Computed values

## MnCd2Te3 (P3m1)
r2SCAN+rVV10 results
formation energy from the elements: -0.52 eV per atom

## CdAg2SiS4 (Pc)
r2SCAN+rVV10 results
volume: 21.9 Å3/atom

## ScAsTe (Pnma)
vdW-DF-cx results
density: 6.29 g cm⁻³
energy relative to competing phases: -46 meV per atom

## Co2As2O5 (P-1)
PBEsol+DMFT at 600 K results
fraction of states at the poorer edge of the gap from a single magnetic species in dynamical mean-field theory: 8 %